First-principles data

Task: estimate the LDA result for Fe2AlSi in P4/mmm, #123 (biaxially strained by -1.2% in the (100) plane).
Answer: cell volume per atom 10.3 Å³ per atom

Task: estimate the SevenNet-l3i5 (machine-learned potential) result for AgCuGa2SeSTe2 in P1, #1.
Answer: cell volume per atom 26.0 Å³ per atom

Q: What does LDA give for Hf2N2O in I4/mmm, #139?
A: The cell volume per atom is 16.7 Å³ per atom.

Task: estimate the SCAN+rVV10 result for ordered MgS0.5Se0.25Te0.25 in P4mm, #99.
Answer: cell volume per atom 20.6 Å³ per atom